Calculated properties

When Na2AgRhCl6 [R3, no. 146] is calculated with DFT (r2SCAN), the softest optical mode frequency at q = 0 (negative if unstable) is 40.64 cm⁻¹.
When CaAl2SnO6 [R3, no. 146] is calculated with DFT-PBEsol, the softest optical mode frequency at q = 0 (negative if unstable) is 177.9 cm⁻¹, the average high-frequency dielectric constant is 3.993, the directionally averaged long-wavelength refractive index is 1.998 and the birefringence n_∥ − n_⊥ relative to the optic axis is -0.073.